DFT results

Crystal, Case, Theory, Remark, Result
"Si0.5Ge0.5(100)-(2×1), one Cl per dimer atom, with 6.5 Cl per nm² then replaced by F", "removal of one surface atom as GeF4(g), 1.23 nm² cell", r2SCAN+rVV10, "not checked against measurements; a rebuilt layer, which a real surface needn't reach; an upper bound; one random arrangement of the alloy", "removal energy (at the easiest site found, with any ligands taken from the surface) 6.14 eV"
free pair of neutral bromine and silver atoms, "lowest electronic state found, relative to the separate atoms", scalar-relativistic MP2, not checked against measurements, interaction energy (1 Å apart) 182.1 eV; interaction energy (1.1 Å apart) 112.0 eV; interaction energy (1.2 Å apart) 69.78 eV; interaction energy (1.3 Å apart) 43.61 eV; interaction energy (1.4 Å apart) 26.97 eV; interaction energy (1.5 Å apart) 16.17 eV
zinc blende GaN co-doped with 12.5% Mg and 12.5% Ti on the cation sites, "stress-free, one quasi-random Ga36Mg6Ti6N48 cell", DFT-LDA, not checked against measurements, lattice constant a 4.491 Å
CH3C(O)2CHC(CH)O* + O* → CH3C(O)2CC(CH)O* + OH* on Ru(10-15), -, RPBE//rev-vdW-DF2, -, activation barrier from the separately adsorbed reactants 1.94 eV
"disordered RuO2 layer on Ru(0001), with 3.8 OH per nm² (a model of ruthenium's native oxide)", "reaction HfCl4 → HfCl3* + Cl* at a full inhibitor layer of acetylacetone (enol) (bound by Hacac + OH* → C5H7O2* + H2O; 2.5 per nm²), 1.57 nm² cell, gas at 10 Pa", transition-state theory on r2SCAN+rVV10, "not checked against measurements; one patch of a glass that a learned potential made; the product can fall back, so it assumes a further step that takes 1 s; with estimated vibrations", "log10 of the net rate per site in s⁻¹, ignoring competing reactions (150 °C) -1.8; log10 of the net rate per site in s⁻¹, ignoring competing reactions (250 °C) -1.4; log10 of the net rate per site in s⁻¹, ignoring competing reactions (350 °C) -1.4"
SiO2 on Si0.75Ge0.25(001) pseudomorphic to Si, "Si dangling bond (backed by two Si and one Ge, a centre of the Pb family) near the interface, 0.9 Å into the Si0.75Ge0.25 from interface 1, total charge 0, reaction: Si-H + H2O → Si-OH + H2", r2SCAN+rVV10, one path at one site in one model; an end point may not be fully relaxed; not checked against measurements, energy of the transition state relative to the neutral passivated site alone and H2O in the gas 1.17 eV; energy of the final state relative to the neutral passivated site alone and H2O in the gas -0.63 eV
Si DB with N_2O backbonding near the Si2N2O/Si(001) interface, "3.5 Å into the amorphous Si2N2O from interface 1, total charge 0, reaction: Si• + HCl → Si-Cl + H", r²SCAN, "one path at one site in one model; an end point may not be fully relaxed; more than one step, with one saddle converged; the path dips below its start; not checked against measurements", forward barrier 0.29 eV
one added water molecule (whole or as two hydroxyls) in amorphous In-Ga oxide (In:Ga = 1:2), "at a site beside a void where it rests at charge 0 as two hydroxyls, with O bonded to Ga at 1.86 Å, Ga at 2.09 Å, and O bonded to Ga at 1.89 Å, Ga at 2.07 Å", HSE, "a learned potential made the glass; not checked against measurements, and a related check on crystals missed; one site in one model; includes a lasting rearrangement of the glass", energy as two hydroxyls less that as the whole molecule -0.80 eV
amorphous SiO2 with 4.1 OH/nm², "reaction O-H* + Hf(NEtMe)4 → O-Hf(NEtMe)3* + HNEtMe (Hf(NEtMe)4 = tetrakis(ethylmethylamido)hafnium) at a full inhibitor layer of bis(dimethylamino)dimethylsilane (bound by SiMe2(NMe2)2 + H* → SiC4H12N* + C2H7N; 2.1 per nm²), 1.45 nm² cell", r2SCAN+rVV10, not checked against measurements; one patch of a glass that a learned potential made; the slab has a lower form, reaction energy (from the separated reactants to the adsorbed products) -0.90 eV; reaction energy (from the separated reactants to the separated products) -0.74 eV
amorphous phase of In-Ga-Zn-O with 1:2:1 cation stoichiometry, "O atom (bonded to 1 In, 1 Ga and 1 Zn; 3.47 Å from the defect) at an O vacancy holding one H (charge +1; as H on metal; the missing O was bonded to 2 In and 1 Ga; nearest metals In at 2.0 Å, In at 2.1 Å, Ga at 3.0 Å, In at 3.3 Å and Zn at 3.3 Å)", r²SCAN, such values missed their lab check; a learned potential made the glass, quadrupole coupling C_Q of ¹⁷O 5.20 MHz; field-gradient asymmetry η 0.47
amorphous HfO2 with 6.7 OH/nm², "bis(cyclopentadienyl)dimethylhafnium adsorbed on a full inhibitor layer of acetylacetone (enol) (bound by Hacac + OH* → C5H7O2* + H2O; 3.3 per nm²), less one molecule per cell,, 1.19 nm² cell, gas at 10 Pa", transition-state theory on ωB97M-V//r2SCAN+rVV10, not checked against measurements; one patch of a glass that a learned potential made; with estimated vibrations, "log10 of the equilibrium fractional coverage by the intact molecule, ignoring reactions (250 °C) -7.8"
bilayer of WSSe (S-W-Se from the bottom) on MoSSe (S-Mo-Se from the bottom) with its upper layer shifted 5/6 of the cell's long diagonal from AbA AcA stacking, "sites lettered from the bottom, anions in capitals, strained to a common lattice, AbA BaB is at 1/3", r2SCAN+rVV10, not checked against measurements, energy relative to AbA BaB stacking 47.67 meV per unit cell; interlayer spacing between the facing atomic planes 3.549 Å; electrostatic potential step (vacuum above minus below) 1417.0 mV